| Crystal | Symmetry | Case | observed | Method | Remark | Result |
|---|---|---|---|---|---|---|
| In6Bi2SbSe3 | C2/m | - | - | BLYP | doubtful: it includes the strain energy of another functional's geometry | excess enthalpy over a mechanical mixture of P4/mmm In2SbSe and P4/mmm In2BiSe 0.388 meV per atom |
| (010) La2YIn3Te6 surface | #12 | film thickness 20.0 Å | - | DFT-LDA | doubtful: it includes the strain energy of another functional's geometry | surface formation energy 0.6 J/m2 |
| (100) SrAl2Te4 surface | #125 | film thickness 12.3 Å | - | DFT (PBEsol) | - | surface formation energy 0.2 J/m2 |
| ilmenite-type LiNbO3 | #148 | rhodium on the niobium site (Rh_Nb), 1 out of 8 | undoped LiNbO3 (R3c): optical gap = 3.7 eV (298 K) | DD-RSH-CAM | doubtful | computed widest band gap in the vicinity of the Fermi level 2.919 eV |
| Hf3SnSe8 | P2/m | sheet, 2 layers | - | HSE06+D3 | - | cleaving energy 0.2 J/m2 |
| (11-20) MgCdZn2Te4 surface | #160 | film thickness 6.6 Å | - | DFT (PBEsol) | - | surface formation energy 0.3 J/m2 |
| (001) Ti3Zn2O surface | #213 | film thickness 8.4 Å | - | HSE06 hybrid DFT | - | electronic DOS in a window of about ±0.2 eV centered on the Fermi energy 0.437 states/eV per atom |
| (001) TaNi surface | #129 | film thickness 17.3 Å | - | r2SCAN+rVV10 | - | E_vac − EF 4.7 eV |
| YRhAu2 | #119 | - | - | r2SCAN meta-GGA | - | electronic DOS in a window of about ±0.2 eV centered on the Fermi energy 0.360 states/eV per atom; avg. Fermi velocity vF 5.630 10⁵ m/s |
| La2Ru2Ga2C | - | slab model of the (100) surface, thickness: approx. 13 Å, indexing: ordered cell, substitution: Al for outermost Ga | - | DFT (PBEsol) | - | E_vac − EF 3.8 eV |
| Ni7Al3 | #12 | neutral aluminum antisite on the nickel site (Al_Ni) (site 2 of 4), 30-site supercell | - | r2SCAN+rVV10 | - | electronic DOS in a window of about ±0.4 eV centered on the Fermi energy 0.618 states/eV per atom |
| Ta6W5Mo | #71 | neutral missing tantalum atom (v_Ta) (next to 1 Mo and 7 W), 24-site supercell | - | r2SCAN+SOC | - | electronic DOS in a window of about ±0.4 eV centered on the Fermi energy 0.822 states/eV per atom |
| ScCu3Ga2 | #194 | neutral interstitial gallium (Ga_i), 36-site supercell | - | r2SCAN meta-GGA | - | electronic DOS in a window of about ±0.4 eV centered on the Fermi energy 0.311 states/eV per atom |
| Na2ZnGeO4 | #7 | neutral interstitial oxygen (O_i), 32-site supercell | - | r2SCAN meta-GGA | - | displacement d_max of the most displaced host atom 0.635 Å |
| (001) Ca6Mg5Al surface | #71 | film thickness 8.2 Å | - | r2SCAN meta-GGA | - | surface formation energy 0.7 J/m2 |
| (001) TiNbAu surface | #129 | film thickness 9.2 Å | - | HSE06 hybrid DFT | - | E_vac − EF 4.4 eV |